{"formula": "gaseous Cr(CO)5(N2)", "case": "name: pentacarbonyl(dinitrogen)chromium", "xc": "G0W0@ωB97X-D3(BJ)//ωB97X-D3(BJ)", "remark": "not checked against measurements", "ionisation energy of occupied level 1, counted from the highest, degenerate levels grouped [eV]": 7.9, "ionisation energy of occupied level 2, counted from the highest, degenerate levels grouped [eV]": 8.1, "ionisation energy of occupied level 3, counted from the highest, degenerate levels grouped [eV]": 14.0, "ionisation energy of occupied level 4, counted from the highest, degenerate levels grouped [eV]": 14.2, "ionisation energy of occupied level 5, counted from the highest, degenerate levels grouped [eV]": 14.6, "ionisation energy of occupied level 6, counted from the highest, degenerate levels grouped [eV]": 15.5}
{"formula": "amorphous InGaZnO4", "case": "reaction Zn-O + HCl → Zn-Cl + H-O of one molecule with one Zn-O bond, at one 2.01 Å bond picked as typical, with the attacked Zn bonded to 4 O, and the leaving O to 2 Zn and 2 In at angles of 107°, 118° and 127° to the bond", "xc": "r2SCAN+rVV10", "remark": "this method missed its lab check on reaction energies; a learned potential made the glass; other bonds change too; the search is unsure in glasses with a metal; the molecule falls apart with no barrier; includes a lasting rearrangement of the glass", "ΔE_rxn (vs. free molecule + empty glass, negative = favourable) [eV]": 0.13}
{"formula": "aqueous Si-Si bond oxidation with H₂O₂ as the oxidant in the SiF₃-Si(SiH₃)₂GeH₃ cluster used to model SiGe", "case": "3 extra explicit H2O, [etchant] = 1 M, multistep oxidation pathway", "xc": "ωB97M-V/SMD//B3LYP-D4", "remark": "this method missed its lab check", "Gibbs free energy of association of the separated reactants into the reactant complex at 25 °C [kJ mol⁻¹]": 25.4, "relative Gibbs energy of TS1 (Si-O bond forming and H transfer, 25 °C, separated reactants taken as zero) [kJ mol⁻¹]": 34.7, "free energy ΔG of the reaction intermediate referenced to infinitely separated reactants (adduct, 25 °C) [kJ mol⁻¹]": 27.6, "G(TS2) − G(separated reactants) for Si–O bond making, Si–Si and O–O bond breaking and H transfer at 25 °C [kJ mol⁻¹]": 58.6, "free energy of the product complex with respect to the isolated reactants at 25 °C [kJ mol⁻¹]": -488.2}
{"formula": "thermal ALD of Ni on Ni(111) using Ni(dmap)2 followed by CH₃CH₂I and then H₂", "case": "doses: 10 Pa for 2 s then 100 Pa for 10 s then 100 Pa for 10 s, with 5 s purges, dmap: 1-dimethylamino-2-propoxide", "xc": "a mean-field microkinetic model on rev-vdW-DF2 (worse than guessing on published processes)", "remark": "this model missed its lab check; may miss an oxide, with no Hubbard U; the model has no sink for the precursor's carbon, so any that stays limits growth; unlimited, CVD-like growth from an endless supply of gas, with solid C favoured", "net growth per cycle (GPC) of Ni at 400 °C [atoms/nm²]": 48}